Relaxed structures from a DFT study of Ta on Al's site near the interface of amorphous Al2O3 on amorphous InGaZnO4

They can include metastable forms and reference structures, such as a clean host or a free molecule. Learned potentials proposed many of the starting structures, and made any amorphous part.

A periodic cell (Al51Ga20In20O158TaZn20, charge +2), relaxed in r2SCAN:
270
Lattice="11 0 0 0 11 0 0 0 25.6374" pbc="T T T"
O 7.728 9.562 0.18
O 0.316 9.936 0.229
Ga 8.39 3.721 0.271
In 2.576 3.939 0.472
Zn 3.577 0.528 0.678
O 5.862 7.353 0.897
Zn 7.462 0.471 1.028
O 9.017 5.264 1.141
O 1.376 7.748 1.146
In 9.558 9.061 1.121
O 5.821 3.195 1.24
Ga 5.704 5.145 1.19
O 3.889 5.449 1.164
In 10.986 6.112 1.173
In 3.501 7.525 1.166
O 3.092 2.217 1.623
O 9.04 2.559 1.602
O 3.39 9.778 1.574
O 0.411 0.948 1.747
Zn 10.964 2.872 1.654
Zn 1.512 9.762 1.86
O 0.956 4.436 2.156
O 5.903 0.252 2.288
O 8.806 10.63 2.423
O 9.671 7.505 2.544
Ga 5.781 2.046 2.628
O 6.396 5.505 2.902
Zn 8.473 5.783 3.005
Ga 10.395 0.312 3.142
O 4.317 7.656 3.115
Ga 2.831 2.007 3.423
Zn 8.852 2.834 3.538
O 0.385 9.703 3.472
In 4.325 9.85 3.484
O 1.115 6.678 3.662
O 7.171 2.023 3.847
O 4.586 2.624 3.925
O 2.873 0.293 4.023
Ga 1.337 4.829 3.972
Ga 10.794 7.924 3.973
Zn 5.016 4.651 4.087
O 1.589 2.954 4.331
O 9.366 4.504 4.263
In 6.07 7.307 4.335
In 7.449 10.918 4.291
Zn 2.917 7.073 4.359
O 6.093 9.371 4.421
O 10.062 1.431 4.532
O 3.206 5.128 4.56
O 7.966 6.853 5.003
Zn 1.626 10.149 5.026
O 3.011 8.823 5.135
Ga 5.681 2.365 5.577
O 6.193 4.156 5.572
O 8.837 10.077 5.614
Zn 0.088 2.883 5.659
O 10.703 8.071 5.756
O 0.832 4.868 5.872
O 6.58 0.859 6.021
In 8.308 4.942 5.993
O 5.039 6.771 6.11
In 2.753 4.015 6.398
O 4.082 2.286 6.587
In 8.735 8.211 6.67
O 0.893 10.706 6.73
In 9.823 0.49 6.766
Zn 0.314 6.491 6.757
In 3.926 8.278 6.97
Zn 2.705 0.876 7.138
O 9.677 2.609 7.055
O 1.452 2.498 7.173
Zn 5.644 5.364 7.399
O 9.432 6.235 7.381
O 4.161 10.365 7.359
O 1.807 7.613 7.589
O 7.421 4.435 7.821
O 7.003 8.764 7.777
In 6.376 10.802 7.777
Ga 0.849 9.214 7.864
O 3.973 4.486 8.023
O 8.416 0.388 8.369
In 8.042 2.557 8.549
O 10.133 8.889 8.454
O 6.024 1.884 8.631
Ga 4.354 2.695 8.552
In 0.226 3.059 8.797
Zn 8.53 5.529 9.036
O 3.295 1.148 9.114
O 4.202 8.287 9.087
O 5.913 6.084 9.278
O 1.933 9.717 9.34
Ga 3.855 10.174 9.271
O 10.906 1.05 9.353
Zn 2.238 7.548 9.576
O 9.445 3.84 9.654
In 6.315 8.123 9.659
O 5.663 10.396 9.886
Zn 1.595 0.507 10.027
O 1.667 3.904 10.01
Ga 9.977 7.931 10.064
O 8.303 7.088 10.211
Ga 4.677 5.263 10.341
In 9.347 0.189 10.398
O 4.51 3.394 10.388
O 0.459 6.919 10.365
Zn 5.99 1.365 10.558
O 7.923 1.72 10.647
O 3.176 6.367 10.776
Ga 2.846 3.002 11.192
O 9.742 9.359 11.263
O 2.126 1.385 11.622
In 1.187 5.33 11.603
In 9.141 3.028 11.71
O 3.409 9.35 11.768
O 5.411 5.905 12.018
Zn 7.494 6.359 11.967
Ga 4.221 7.491 11.956
O 5.914 8.445 11.972
O 5.17 1.222 12.262
O 10.978 3.63 12.289
Zn 5.045 10.312 12.314
O 10.056 0.999 12.449
O 8.118 4.651 12.455
O 2.795 4.191 12.572
Ga 0.855 1.259 12.912
Ga 9.805 8.938 13.071
O 8.311 7.774 13.241
Ga 2.291 9.126 13.252
Zn 4.343 4.862 13.417
O 0.547 8.281 13.378
O 3.243 7.379 13.485
O 0.545 5.614 13.626
Ga 5.948 2.025 13.674
O 7.814 2.205 13.732
Ga 6.692 8.455 13.78
O 1.486 10.755 13.802
O 5.874 3.828 14.023
Al 0.046 3.991 14.084
Al 7.729 4.094 14.08
O 6.266 10.21 14.054
O 0.747 2.352 14.355
O 9.521 9.997 14.547
Al 0.646 6.998 14.615
In 9.332 1.115 14.75
O 9.407 3.817 14.863
O 7.451 5.603 15.069
O 3.084 9.265 15.075
O 5.728 7.632 15.231
O 4.113 5.713 15.318
Al 3.621 7.536 15.298
O 5.339 1.468 15.371
Al 1.89 10.473 15.531
O 10.212 7.28 15.587
O 1.964 6.787 15.724
Al 6.199 10.948 15.657
O 3.048 3.389 15.763
Al 5.804 5.734 15.829
O 0.67 4.253 15.995
Al 2.446 5.052 16.04
Al 8.661 6.524 16.027
Al 9.828 9.02 16.024
Al 1.382 2.503 16.059
O 7.846 0.343 16.204
O 2.224 0.981 16.284
O 8.186 8.28 16.34
O 0.47 9.699 16.346
Al 4.595 2.791 16.366
O 10.502 1.883 16.539
Al 9.797 3.595 16.674
O 5.721 4.142 16.776
O 5.544 9.782 16.803
Al 6.515 8.243 16.923
O 8.062 2.867 17.247
O 8.949 5.194 17.203
O 3.956 7.69 17.277
O 6.641 6.418 17.387
Al 7.265 4.39 17.608
Al 7.911 1.199 17.746
O 2.507 5.215 17.82
Al 4.194 9.331 17.838
O 2.749 10.2 17.77
O 4.282 1.97 17.888
O 1.546 2.588 18.038
Al 2.64 1.066 18.114
Al 1.005 9.606 18.052
Al 2.739 6.879 18.309
O 10.342 3.552 18.491
O 10.199 9.116 18.538
O 6.483 0.6 18.627
Al 10.877 1.805 18.601
O 1.384 7.964 18.551
Al 1.189 4.301 18.663
O 6.745 8.537 18.716
O 0.845 0.214 18.834
O 9.3 0.852 18.775
O 0.171 5.754 19
Al 7.23 6.829 19.14
Al 9.474 5.07 19.203
O 7.465 4.787 19.332
O 8.967 6.86 19.314
Al 10.71 7.47 19.263
Al 5.101 1.576 19.425
Al 9.496 10.322 19.627
O 4.587 9.392 19.654
Al 6.397 10.053 19.72
O 3.369 0.941 19.877
O 3.513 6.739 19.911
O 1.978 4.212 20.342
O 0.459 1.936 20.435
O 5.942 2.893 20.426
O 6.005 6.457 20.397
O 7.994 10.162 20.469
Al 0.953 0.215 20.709
Al 4.872 7.815 20.728
Al 6.199 4.696 20.776
O 5.633 0.415 20.88
O 9.74 4.712 20.936
O 2.08 9.782 20.866
Al 3.753 10.53 20.917
O 0.082 7.534 21.002
Al 2.991 5.495 21.051
O 10.423 10.388 21.091
Al 1.325 2.998 21.469
O 6.179 8.812 21.592
Al 6.621 1.756 21.694
Al 0.063 5.786 21.73
Al 1.645 8.174 21.746
O 4.438 4.684 21.772
O 3.608 8.175 22.004
O 1.814 6.285 22.094
Al 7.622 9.648 22.095
O 8.255 2.362 22.224
O 7.199 4.846 22.335
Al 8.92 4.165 22.411
O 0.994 0.474 22.538
O 2.708 2.458 22.512
O 0.429 3.958 22.609
O 3.867 10.947 22.721
Al 4.168 3.342 22.91
Al 10.618 10.255 22.871
O 9.046 9.069 22.993
O 7.152 0.165 23.056
O 5.574 2.229 23.09
O 9.879 5.954 23.063
Al 2.465 0.852 23.307
O 0.746 8.834 23.283
Al 4.129 8.118 23.631
Al 5.383 0.17 23.666
Al 9.47 7.486 23.712
Al 8.509 1.466 23.77
Al 6.657 5.714 23.755
O 5.35 6.871 23.918
O 9.959 0.495 24.173
O 9.301 3.624 24.2
Al 0.092 3.953 24.308
O 7.795 7.047 24.274
O 5.303 9.393 24.279
O 4.136 3.553 24.659
O 2.862 8.091 24.798
O 2.143 0.553 24.969
Al 1.073 8.418 25.035
Al 5.695 2.637 25.114
Ta 6.57 8.248 25.138
O 5.118 0.925 25.227
O 7.503 1.95 25.188
O 6.686 4.621 25.166
O 1.03 5.151 25.192
O 10.322 7.668 25.25
O 0.546 2.59 25.345
Al 0.434 0.769 25.49

A periodic cell (Al51Ga20In20O158TaZn20, charge +2), relaxed in r2SCAN:
270
Lattice="11 0 0 0 11 0 0 0 25.6374" pbc="T T T"
Ga 8.406 3.844 0.15
O 0.293 9.913 0.224
Ta 5.928 9.916 0.328
O 7.78 10.139 0.264
In 2.61 3.935 0.44
Zn 3.383 0.571 0.646
O 5.634 8.239 0.898
In 3.59 7.486 1.036
In 9.437 8.996 0.982
In 0.027 6.116 1.124
O 1.439 7.686 1.086
O 5.782 3.03 1.167
Ga 5.712 4.942 1.157
O 9.109 5.249 1.163
O 3.953 5.413 1.163
Zn 8.211 0.921 1.262
O 9.104 2.627 1.491
O 3.336 9.802 1.542
Zn 0.032 2.88 1.613
O 0.405 0.961 1.713
O 3.12 2.208 1.654
Zn 1.471 9.581 1.801
O 5.566 0.02 1.963
O 1.017 4.42 2.135
Ga 5.692 1.801 2.473
O 9.696 7.507 2.516
O 9.003 10.469 2.537
O 6.406 5.487 2.814
Zn 8.511 5.776 2.966
O 4.307 7.593 3.097
Ga 10.566 0.246 3.181
O 7.358 1.531 3.204
Ga 2.861 1.936 3.45
Zn 8.813 2.761 3.506
O 0.524 9.645 3.519
In 4.278 9.746 3.477
O 1.136 6.633 3.667
O 4.695 2.452 3.88
Ga 1.37 4.776 3.94
Ga 10.814 7.89 3.946
Zn 5.075 4.57 4.038
O 2.925 0.247 4.103
O 9.301 4.414 4.227
O 1.63 2.897 4.347
Zn 2.94 6.994 4.332
In 6.088 7.28 4.269
O 6.169 9.362 4.272
In 7.672 10.776 4.367
O 10.061 1.424 4.469
O 3.259 5.037 4.53
O 7.975 6.821 4.973
Zn 1.69 10.059 5.074
O 3.076 8.734 5.16
O 6.319 3.963 5.404
Ga 5.602 2.279 5.612
Zn 0.052 2.79 5.635
O 10.716 8.012 5.737
O 0.814 4.806 5.823
O 8.936 10.078 5.825
O 6.66 0.856 5.916
In 8.286 4.905 5.961
O 5.109 6.708 6.089
In 2.72 3.954 6.366
O 4.033 2.213 6.569
Zn 0.33 6.431 6.718
In 8.766 8.148 6.702
O 0.978 10.631 6.773
In 4 8.214 6.98
In 9.94 0.415 7.077
Zn 2.689 0.816 7.145
O 9.66 2.546 7.089
O 1.417 2.456 7.174
O 4.219 10.321 7.349
O 9.442 6.175 7.364
Zn 5.637 5.394 7.473
O 1.843 7.525 7.588
In 6.396 10.775 7.723
O 7.38 4.44 7.792
O 6.994 8.715 7.759
O 3.981 4.438 7.946
Ga 0.903 9.116 7.88
O 8.351 0.354 8.466
O 10.169 8.864 8.461
O 6.001 1.859 8.577
In 8.008 2.56 8.555
Ga 4.332 2.676 8.554
In 0.205 3.054 8.798
Zn 8.518 5.524 9.032
O 3.29 1.115 9.097
O 4.224 8.247 9.087
O 10.868 0.97 9.241
O 5.925 6.064 9.338
O 1.966 9.678 9.345
Ga 3.878 10.14 9.268
Zn 2.273 7.484 9.579
O 9.423 3.833 9.652
In 6.336 8.128 9.686
O 5.681 10.375 9.861
Zn 1.573 0.473 9.993
O 1.64 3.911 10.005
Ga 9.997 7.942 10.107
O 8.321 7.091 10.212
O 4.49 3.386 10.373
Ga 4.717 5.247 10.439
O 0.478 6.921 10.38
In 9.319 0.209 10.467
Zn 5.984 1.312 10.537
O 7.888 1.762 10.656
O 3.201 6.348 10.807
Ga 2.821 3.006 11.183
O 9.746 9.365 11.299
O 2.064 1.396 11.571
In 1.177 5.338 11.638
In 9.12 3.045 11.74
O 3.423 9.352 11.773
Zn 7.52 6.395 12.011
Ga 4.236 7.495 11.987
O 5.931 8.443 11.987
O 5.423 5.905 12.083
O 5.173 1.218 12.255
O 10.961 3.65 12.31
O 10.059 1.009 12.38
Zn 5.032 10.312 12.374
O 8.118 4.676 12.475
O 2.795 4.184 12.571
Ga 0.838 1.268 12.912
Ga 9.809 8.98 13.133
O 8.32 7.809 13.265
Ga 2.288 9.128 13.256
O 0.542 8.3 13.405
Zn 4.323 4.851 13.472
O 3.233 7.383 13.493
O 0.512 5.641 13.643
Ga 5.959 2.02 13.671
O 7.833 2.206 13.734
Ga 6.702 8.469 13.823
O 1.504 10.776 13.784
O 5.878 3.819 14.014
Al 0.022 4.013 14.118
Al 7.714 4.119 14.1
O 6.27 10.231 14.063
O 0.692 2.344 14.364
O 9.527 10.03 14.62
Al 0.623 7.02 14.65
In 9.312 1.137 14.84
O 9.38 3.831 14.895
O 7.433 5.645 15.059
O 3.11 9.295 15.052
O 5.711 7.659 15.244
O 4.116 5.734 15.325
Al 3.625 7.563 15.31
O 5.327 1.484 15.367
Al 1.918 10.501 15.522
O 10.204 7.304 15.643
O 1.968 6.811 15.722
Al 6.181 10.966 15.672
O 3.051 3.415 15.75
Al 5.803 5.77 15.857
O 0.676 4.275 15.975
Al 2.448 5.078 16.046
Al 1.377 2.531 16.063
Al 8.637 6.55 16.052
Al 9.838 9.045 16.144
O 7.809 0.372 16.25
O 2.234 1.017 16.269
O 8.162 8.306 16.341
O 0.512 9.72 16.323
Al 4.591 2.809 16.377
O 10.483 1.912 16.562
Al 9.745 3.609 16.712
O 5.719 4.165 16.775
O 5.537 9.803 16.809
Al 6.508 8.271 16.959
O 8.902 5.201 17.209
O 8.025 2.87 17.301
O 3.95 7.718 17.285
O 6.626 6.445 17.4
Al 7.235 4.402 17.661
O 2.765 10.233 17.747
Al 7.858 1.203 17.81
O 2.512 5.244 17.819
O 4.291 1.996 17.905
Al 4.204 9.357 17.86
O 1.539 2.624 18.019
Al 1.031 9.641 18.03
Al 2.642 1.097 18.109
Al 2.731 6.907 18.32
O 10.162 9.139 18.418
O 10.318 3.572 18.5
O 1.373 7.996 18.519
Al 10.856 1.826 18.593
Al 1.169 4.338 18.643
O 6.454 0.584 18.711
O 6.726 8.555 18.74
O 0.847 0.251 18.791
O 9.283 0.851 18.779
O 0.135 5.785 18.898
Al 9.459 5.107 19.225
Al 7.213 6.848 19.173
Al 10.711 7.487 19.23
O 8.957 6.905 19.311
O 7.458 4.835 19.369
Al 5.087 1.582 19.471
Al 9.457 10.299 19.6
O 4.562 9.412 19.662
Al 6.383 10.019 19.847
O 3.372 0.932 19.871
O 3.475 6.783 19.937
O 1.935 4.269 20.318
O 0.448 1.968 20.402
O 5.97 2.918 20.421
O 5.971 6.484 20.409
O 8.009 10.138 20.517
Al 0.915 0.24 20.667
Al 4.843 7.832 20.758
O 2.006 9.778 20.785
Al 6.173 4.743 20.859
O 9.746 4.77 20.95
Al 3.647 10.471 20.89
O 5.652 0.444 20.994
O 0.124 7.539 20.957
O 10.427 10.368 21.027
Al 2.971 5.515 21.064
Al 1.298 3.046 21.438
O 6.178 8.866 21.526
Al 6.696 1.817 21.662
O 4.403 4.632 21.699
Al 1.675 8.196 21.747
Al 0.065 5.846 21.771
O 3.626 8.303 22.02
O 1.832 6.331 22.127
O 8.276 2.45 22.235
Al 7.645 9.593 22.171
O 7.14 4.928 22.427
O 0.933 0.517 22.481
O 2.678 2.503 22.493
Al 8.874 4.331 22.454
O 0.478 4.038 22.596
O 3.751 10.989 22.628
Al 10.619 10.226 22.818
Al 4.163 3.354 22.895
O 7.226 0.2 23.018
O 9.13 9.097 22.989
O 5.56 2.184 23.066
O 9.841 6.017 23.054
Al 2.399 0.893 23.244
O 0.82 8.9 23.248
Al 5.364 0.182 23.325
Al 8.502 1.443 23.717
Al 4.258 8.094 23.657
O 5 6.562 23.839
Al 9.261 7.476 23.781
Al 6.601 5.965 23.867
O 5.37 9.494 24.129
O 9.973 0.525 24.173
O 9.366 3.73 24.185
Al 0.143 3.965 24.283
O 7.658 7.239 24.283
O 4.148 3.419 24.667
O 2.909 8.215 24.778
O 2.095 0.549 24.899
Al 5.724 2.506 25.031
Al 1.103 8.434 24.966
O 5.129 0.736 25.117
O 7.526 2.05 25.105
O 6.729 4.709 25.235
O 1.094 5.149 25.176
O 10.332 7.66 25.216
O 0.59 2.591 25.319
Al 0.398 0.749 25.446

A periodic cell (Al51Ga20In20O158TaZn20, charge +2), relaxed in r2SCAN:
270
Lattice="11 0 0 0 11 0 0 0 25.6374" pbc="T T T"
O 0.17 9.877 0.168
Ga 8.344 3.667 0.336
In 2.525 3.897 0.486
O 5.569 7.251 0.535
Zn 6.873 0.158 0.699
Zn 3.526 0.482 0.662
In 9.279 8.991 0.947
Ga 5.619 5.261 1.105
O 8.903 5.278 1.092
In 3.396 7.503 1.136
O 5.77 3.278 1.247
O 3.776 5.396 1.23
In 10.896 6.092 1.198
O 1.252 7.756 1.187
O 3.034 2.169 1.635
O 9.126 2.597 1.638
O 3.231 9.757 1.562
O 0.366 0.86 1.724
Zn 0.025 2.811 1.715
Zn 1.339 9.731 1.834
O 0.92 4.44 2.168
O 5.697 0.235 2.31
O 8.618 10.548 2.273
O 9.544 7.509 2.491
Ga 5.681 2.066 2.566
O 6.312 5.609 2.834
Ga 10.187 0.243 2.999
Zn 8.373 5.799 2.957
O 4.218 7.655 3.081
Ga 2.756 1.998 3.441
Zn 8.783 2.852 3.525
O 0.248 9.709 3.474
In 4.156 9.838 3.477
O 0.967 6.676 3.679
O 7.092 2.025 3.751
O 4.51 2.649 3.899
Ga 10.646 7.949 3.933
Zn 4.94 4.671 3.987
Ga 1.269 4.84 3.981
O 2.788 0.317 4.11
In 7.272 10.893 4.111
O 9.297 4.539 4.232
O 1.496 2.96 4.325
Zn 2.79 7.081 4.294
In 5.958 7.315 4.317
O 9.977 1.396 4.407
O 5.917 9.374 4.45
O 3.141 5.146 4.551
O 7.859 6.865 4.985
Zn 1.475 10.157 5.011
O 2.86 8.813 5.109
O 8.687 10.02 5.4
Ga 5.638 2.406 5.511
O 6.141 4.2 5.491
Zn 0.083 2.94 5.691
O 10.588 8.103 5.735
O 6.528 0.882 5.919
O 0.813 4.907 5.908
In 8.247 4.961 5.959
O 4.963 6.804 6.121
In 9.683 0.523 6.409
In 2.747 4.076 6.426
O 4.077 2.336 6.593
In 8.611 8.215 6.564
Zn 0.239 6.545 6.735
O 0.749 10.749 6.714
In 3.803 8.303 6.926
O 9.644 2.613 6.955
Zn 2.676 0.933 7.116
O 1.445 2.534 7.191
O 4.078 10.402 7.298
Zn 5.615 5.407 7.379
O 9.353 6.292 7.373
O 1.688 7.698 7.609
In 6.303 10.811 7.65
O 7.372 4.423 7.781
O 6.988 8.8 7.765
Ga 0.771 9.316 7.909
O 3.978 4.516 8.043
O 8.399 0.396 8.1
In 8.056 2.539 8.477
O 6.046 1.863 8.616
Ga 4.386 2.713 8.554
O 10.075 9.044 8.626
In 0.23 3.05 8.835
Zn 8.479 5.516 9.013
O 4.153 8.326 9.033
O 3.297 1.177 9.131
Ga 3.835 10.223 9.214
O 5.919 6.118 9.267
O 1.914 9.779 9.353
O 10.918 1.13 9.583
O 9.399 3.8 9.608
Zn 2.239 7.61 9.579
In 6.277 8.153 9.639
O 5.666 10.379 9.791
In 9.336 10.893 9.937
O 1.726 3.888 9.993
Zn 1.618 0.524 10.15
Ga 9.977 7.887 10.136
O 8.303 7.066 10.223
Ga 4.697 5.283 10.345
O 4.567 3.414 10.374
O 0.487 6.918 10.374
Zn 6.097 1.257 10.524
O 8.052 1.478 10.558
O 3.207 6.418 10.77
Ga 2.914 2.992 11.179
O 9.77 9.367 11.294
In 1.268 5.335 11.569
O 2.2 1.403 11.724
In 9.166 2.832 11.682
O 3.406 9.369 11.815
O 5.451 5.929 12.019
Zn 7.54 6.277 11.957
Ga 4.243 7.511 11.977
O 5.915 8.49 11.961
O 5.252 1.22 12.226
O 10.953 3.69 12.154
O 8.159 4.544 12.411
Zn 5.032 10.329 12.37
O 2.88 4.228 12.517
O 10.15 1.121 12.784
Ga 0.969 1.307 13.064
Ga 9.837 8.923 13.082
O 8.337 7.743 13.223
Ga 2.321 9.136 13.311
Zn 4.381 4.89 13.44
O 0.599 8.263 13.395
O 3.295 7.383 13.527
Ga 5.977 2.039 13.661
O 0.684 5.561 13.662
O 7.831 2.211 13.776
Ga 6.727 8.45 13.75
Al 0.018 3.981 13.895
O 1.535 10.766 13.905
O 5.898 3.838 14.033
Al 7.78 4.078 14.07
O 6.277 10.195 14.073
O 0.987 2.59 14.371
Al 0.738 6.966 14.62
O 9.569 9.933 14.58
In 9.343 1.059 14.769
O 9.509 3.875 14.86
O 7.507 5.595 15.064
O 3.146 9.263 15.127
Al 3.685 7.542 15.34
O 5.802 7.648 15.251
O 5.36 1.466 15.351
O 4.184 5.736 15.359
O 10.284 7.229 15.56
Al 1.959 10.461 15.618
Al 6.207 10.946 15.667
O 3.11 3.43 15.82
O 2.027 6.789 15.771
Al 5.877 5.757 15.856
Al 8.735 6.495 16.018
Al 9.924 8.957 16.016
Al 1.455 2.546 16.113
Al 2.543 5.086 16.136
O 7.865 0.323 16.198
O 2.274 0.995 16.322
Al 4.671 2.818 16.348
O 0.752 4.274 16.409
O 8.29 8.246 16.382
O 0.54 9.654 16.42
O 10.552 1.871 16.503
Al 9.879 3.604 16.682
O 5.796 4.157 16.78
Al 6.603 8.248 16.927
O 5.593 9.785 16.857
O 8.117 2.856 17.235
O 8.977 5.192 17.221
O 4.037 7.68 17.349
O 6.691 6.445 17.42
Al 7.33 4.384 17.616
Al 8.002 1.191 17.721
O 2.85 10.206 17.835
O 4.375 1.994 17.863
O 2.657 5.223 17.92
Al 4.277 9.299 17.935
Al 2.726 1.089 18.134
O 1.597 2.556 18.113
Al 1.084 9.586 18.128
Al 1.134 4.332 18.44
Al 2.869 6.873 18.428
O 10.324 3.5 18.52
O 6.564 0.623 18.602
Al 10.914 1.775 18.629
O 1.529 7.975 18.672
O 6.857 8.583 18.709
O 10.312 9.044 18.658
O 9.335 0.741 18.79
O 0.145 5.781 18.783
O 0.907 0.204 18.864
Al 9.52 5.079 19.211
Al 7.302 6.866 19.194
O 7.499 4.824 19.333
Al 10.843 7.413 19.34
Al 5.205 1.626 19.393
O 9.041 6.876 19.48
Al 6.477 10.125 19.617
Al 9.477 10.21 19.684
O 4.729 9.336 19.828
O 3.502 1.013 19.852
O 3.606 6.691 20.034
O 6.095 2.85 20.396
O 1.747 4.334 20.376
O 0.401 1.907 20.451
O 6.111 6.533 20.505
O 7.959 9.997 20.568
Al 0.923 0.224 20.727
Al 6.272 4.675 20.751
O 5.722 0.382 20.866
O 9.861 4.684 20.915
O 2.188 9.925 20.86
Al 3.877 10.661 20.927
Al 3.057 5.342 20.993
Al 4.916 7.792 21.034
O 0.542 7.259 21.063
O 10.468 10.261 21.108
Al 1.251 2.995 21.454
O 4.523 4.522 21.613
Al 6.682 1.731 21.74
Al 0.231 5.605 21.841
Al 1.718 8.461 21.757
O 3.469 8.075 22.137
O 8.327 2.332 22.215
O 7.266 4.757 22.282
O 6.176 8.639 22.295
Al 7.606 9.653 22.257
Al 9.001 4.134 22.377
O 0.934 0.491 22.541
O 2.653 2.47 22.463
O 2.246 5.795 22.525
O 3.872 0.086 22.682
O 0.341 3.857 22.667
Al 4.142 3.302 22.869
Al 10.584 10.252 22.926
O 9.922 5.91 23.044
O 9.092 9.049 23.028
O 7.114 0.208 23.092
O 5.568 2.237 23.084
Al 2.415 0.861 23.295
O 0.79 8.891 23.277
Al 3.353 6.865 23.436
Al 5.329 0.23 23.707
Al 6.611 5.596 23.663
O 5.093 6.528 23.68
Al 9.312 7.387 23.697
Al 8.574 1.615 23.849
O 7.625 6.993 24.077
O 9.941 0.52 24.187
O 9.277 3.527 24.226
Al 0.053 3.878 24.38
O 5.017 9.635 24.516
O 4.07 3.557 24.614
Ta 6.125 8.214 24.674
O 2.638 7.673 24.776
O 2.11 0.492 24.948
Al 0.948 8.343 25.039
Al 5.702 2.757 25.113
O 6.61 4.549 25.092
O 7.471 1.985 25.22
O 0.95 5.115 25.223
O 10.221 7.589 25.199
O 5.152 1.012 25.309
O 0.579 2.535 25.374
Al 0.392 0.709 25.489
O 7.45 9.362 25.583
